low-density amorphous structure of InGaZnO₄ at 5.24 grams per cubic centimetre, O atom (bonded to 1 In, 1 Ga and 1 Zn; 3.54 Å from the defect) at an O vacancy holding one H (charge -1; as H on metal; the missing O was bonded to 2 Ga and 1 Zn; nearest metals Ga at 2.0 Å, Ga at 2.2 Å, In at 2.6 Å, Zn at 2.6 Å and Ga at 3.3 Å) by r²SCAN (remark: such values missed their lab check; a learned potential made the glass; it may ionize in a larger cell; metals trap two of the electrons, and in HSE06 such forms are almost never as stable as charge +1) -> quadrupole coupling C_Q of ¹⁷O 6.31 MHz, field-gradient asymmetry η 0.47